DFT results

cubic wolfram in Pm3̄n, no. 223, C at a vacancy trap site, energetically preferred site on the W sublattice by r2SCAN meta-GGA (remark: not checked against measurements) => log10 of the vacancies per host atom needed to trap half of the C (100 °C) -24.6, log10 of the vacancies per host atom needed to trap half of the C (400 °C) -13.6, log10 of the vacancies per host atom needed to trap half of the C (800 °C) -8.5